Calculated properties

| Compound | Symmetry | Functional | D(E) averaged from about 0.2 eV below to about 0.2 eV above EF [states/eV per atom] | Fermi velocity averaged over the Fermi surface [10⁵ m/s] | VRH shear modulus G [GPa] | E_VRH [GPa] | Single-crystal elastic constant C11 [GPa] | Single-crystal elastic constant C12 [GPa] |
|---|---|---|---|---|---|---|---|---|
| NiSi2 | Fm-3m | vdW-DF-cx | 0.297 | 6.912 | 49.82 | 134.1 | 186.1 | 124.7 |